Q: What does r²SCAN give for Mn4Rh4BiSb3 (P-43m)?
A: The density of states within about 0.4 eV of the Fermi level is 0.602 states/eV per atom, the spin polarisation near the Fermi level is 2.71 %, the highest zone-centre vibration of the computed cell is 212.2 cm⁻¹, the largest spin moment on one atom is 4.097 μB and the energy of mixing from MnRhSb and MnRhBi in the F-43m structure is 0.777 meV/atom.

Q: What does PET-MAD-S 1.6 (machine-learned potential) give for Ba2Ca2Ag4AsP3 (Cm)?
A: The bulk modulus is 57 GPa.

Task: estimate the HSE12 result for Sc3Ir2Ag (Cmmm).
Answer: density of states within about 0.2 eV of the Fermi level 0.376 states/eV per atom

Q: What does r²SCAN give for RbKBr2 (Fm-3m)?
A: The lowest optical phonon at the zone centre (negative if imaginary) is 81.88 cm⁻¹.

Q: What does r²SCAN+rVV10 give for Pt2Si (Fm-3m)?
A: The energy of formation is -0.74 eV/atom.
As measured, Pt2Si (I4/mmm) has a formation enthalpy of -213 kJ/mol, or -0.737 eV/atom (298 K).

Task: estimate the HSE12 result for Pt7Te (Fm-3m).
Answer: calculated band gap 0.00 eV

Task: estimate the PET-OMat-S (machine-learned potential) result for CsInSe (C2/m) (remark: doubtful: it relaxed to a cell whose proportions differ from the given one's by over 8%).
Answer: lowest optical phonon at the zone centre (negative if imaginary) 32.93 cm⁻¹

Q: What does r²SCAN give for GaScAl3N5 (P1) (remark: doubtful)?
A: The mean electron mass is 0.72 m_e.

Q: What does SevenNet-0 (machine-learned potential) give for Lu2Ru3Pt (R-3m) (remark: without LO-TO splitting)?
A: The top optical phonon is 297 cm-1.

Q: What does r²SCAN give for half-Heusler MgCuSb (F-43m)?
A: The density of states within about 0.4 eV of the Fermi level is 0.095 states/eV per atom.

Q: What does GGA-PBEsol give for Ga4As3P (Cm)?
A: The bulk modulus is 73 GPa.

Q: What does r²SCAN give for CuSnSb (Pmn21)?
A: The electron-phonon coupling constant λ is 0.569 and the electrons' mean free path at 300 K is 7.545 nm.

Task: estimate the PET-MAD-S 1.6 (machine-learned potential) result for TiRh2Zn (P4/mmm).
Answer: shear modulus (Hill average) 71.89 GPa, Young's modulus (Hill average) 189.8 GPa, elastic constant C11 250.8 GPa, elastic constant C12 180.5 GPa, elastic constant C13 109.8 GPa and elastic constant C33 279.9 GPa

Task: estimate the MACE-MPA-0 (machine-learned potential) result for TaTi2Ni6Al3 (Immm).
Answer: shear modulus (Hill average) 52.39 GPa, Young's modulus (Hill average) 142.3 GPa, highest zone-centre vibration of the computed cell 301.5 cm⁻¹, energy of mixing from TiNi2Al and TaNi2Al in the Fm-3m structure 0.965 meV/atom, Poisson's ratio (Hill average) 0.358 and longitudinal speed of sound in a polycrystal 5.578 km/s

Q: What does r²SCAN give for ZrNbSb (I4/mmm) ((100)-plane biaxial strain: +2%, cell clamped out of plane) (remark: without LO-TO splitting)?
A: The top optical phonon is 227 cm-1.

Task: estimate the LDA+SOC result for Ga3AlAs2Sb2 (Pmm2) (remark: without LO-TO splitting).
Answer: top optical phonon 351 cm-1

Q: What does r²SCAN give for WMo2Cr (Imm2)?
A: The volume is 14.7 Å³/atom.

Task: estimate the GGA-PBEsol result for NbHf5C6 (P-3m1).
Answer: energy of formation -0.95 eV/atom

Q: What does SCAN give for Zr2Se (P63/mmc)?
A: The calculated band gap is 0.00 eV.

Task: estimate the r²SCAN+D3(BJ) result for CClF3 (Cmc21) (at 4 GPa).
Answer: lowest optical phonon at the zone centre (negative if imaginary) 55.67 cm⁻¹

Q: What does r²SCAN+rVV10 give for HfNbSe3Te (P3m1)?
A: The lowest optical phonon at the zone centre (negative if imaginary) is 24.18 cm⁻¹.

Q: What does r²SCAN give for CoSi2Al6 (P-62m)?
A: The resistivity from phonons at 300 K (in the basal plane) is 19.00 μΩ cm, the resistivity from phonons at 300 K (along c) is 7.021 μΩ cm, the electron-phonon coupling constant λ is 0.297 and the electrons' mean free path at 300 K is 15.92 nm.

Q: What does HSE give for CaBiS3 (C2/m) (in the unit cell of CaBiSe3) (remark: doubtful: it relaxed to a cell whose proportions differ from the given one's by over 8%)?
A: The calculated band gap is 2.24 eV.

Task: estimate the rVV10 result for ZrSnPtS4Se2 (Cm).
Answer: volume 23.8 Å³/atom

Q: What does r²SCAN50 give for MgPb2S2Se (I4/mmm) (under 2 GPa)?
A: The calculated smallest direct gap is 3.526 eV.

Task: estimate the PET-OMat-S+D3(BJ) (machine-learned potential) result for ZrMoWO8 (P3m1).
Answer: highest zone-centre vibration of the computed cell 992.4 cm⁻¹

Task: estimate the optB88-vdW result for Zr3S4Te2 (P3m1) (remark: doubtful: it includes the strain energy of another functional's geometry).
Answer: energy of formation -1.48 eV/atom

Task: estimate the HISS result for Zr3Ga (Pm-3m) (in the unit cell of Zr3Sn).
Answer: density of states within about 0.2 eV of the Fermi level 0.666 states/eV per atom and mean Fermi velocity 3.913 10⁵ m/s

Task: estimate the r²SCAN result for Al5P2As3 (R3m).
Answer: volume 21.9 Å³/atom

Q: What does DFT-LDA give for Cu5Al (F-43m)?
A: The energy of formation is 0.00 eV/atom.

Task: estimate the r²SCAN+rVV10 result for K2SrPb2Se4 (C2/m).
Answer: mean electron mass 0.30 m_e

Task: estimate the DFT-LDA result for Y4ScInN6 (Pm) (remark: doubtful: it includes the strain energy of another functional's geometry).
Answer: energy of mixing from Sc5InN6 and Y5InN6 in the P2/m structure 28.38 meV/atom